CH2ICHO(a) → CH2ICH(a) + O(a) on the Ru(0001) facet | harmonic transition-state theory on RPBE//rev-vdW-DF2 (remark: further bonds break past the saddle) | log10 of the rate constant of the forward reaction in s⁻¹ at 200 °C 0.9 | log10 of the rate constant of the forward reaction in s⁻¹ at 300 °C 3.1 | log10 of the rate constant of the forward reaction in s⁻¹ at 400 °C 4.7 | common logarithm of the rate constant of the back reaction in s⁻¹ per site, at 300 °C and unit coverages -5.7 | log10 of the probability of reaction per surface impingement from the gas at 300 °C -10.3
reaction MoCp2* + O* → Mo(cyclo[CCHCHCHCH])(Cp)* + OH* on Mo(111) | harmonic transition-state theory on r²SCAN+rVV10//rev-vdW-DF2 (remark: the same calculation in rev-vdW-DF2 missed its lab check on barriers) | log10 of the site-normalized forward rate constant in s⁻¹ at unit coverages, 200 °C 2.8 | log10 of the site-normalized forward rate constant in s⁻¹ at unit coverages, 300 °C 4.6 | log10 of the site-normalized forward rate constant in s⁻¹ at unit coverages, 400 °C 5.9